Simulation summary

Calculations on an unsupported 8-cation-layer HfO2 (111) slab cleaved from the monoclinic P21/c phase (bare slab, in-plane cell relaxed, areas from the unrelaxed cell) with r²SCAN+rVV10 (remark: not checked against measurements) yield an effective coordination number in cation layer 1 (counted from the surface, mean of both faces) of 5.6, an effective coordination number in cation layer 2 (counted from the surface, mean of both faces) of 6.7, an effective coordination number in cation layer 3 (counted from the surface, mean of both faces) of 6.7 and an effective coordination number in cation layer 4 (counted from the surface, mean of both faces) of 6.7.

With r²SCAN+rVV10, we obtain for an isolated slab with 6 metal-atom layers built from bulk ferroelectric Pca21 ZrO2 in the (100) orientation (c as the polar axis, uptake of 1 HF per surface in a 26 Å² cell) (remark: not checked against measurements) an effective coordination number in cation layer 1 (counted from the surface, mean of both faces) of 6.1, an effective coordination number in cation layer 2 (counted from the surface, mean of both faces) of 6.6 and an effective coordination number in cation layer 3 (counted from the surface, mean of both faces) of 6.7.

Calculations on a free-standing (100) film of 8 cation layers cut from tetragonal (P42/nmc) Hf0.5Zr0.5O2 (indexed on a 3.6 × 3.6 × 5.2 Å cell, Hf and Zr in alternate planes, with 3 × (O replaced by NH) on each face per 37 Å² cell) with r²SCAN+rVV10 (remark: not checked against measurements; it may have no barrier to the lower form; only metastable) yield an effective coordination number in cation layer 1 (counted from the surface, mean of both faces) of 5.5, an effective coordination number in cation layer 2 (counted from the surface, mean of both faces) of 6.6, an effective coordination number in cation layer 3 (counted from the surface, mean of both faces) of 6.9 and an effective coordination number in cation layer 4 (counted from the surface, mean of both faces) of 6.7.